First-principles data

Task: estimate the DFT (LDA) result for the (010) facet of scandium bismuth selenide ScBiSe3 (space group P21/m, #11) (7.9 Å film).
Answer: ionization potential 5.72 eV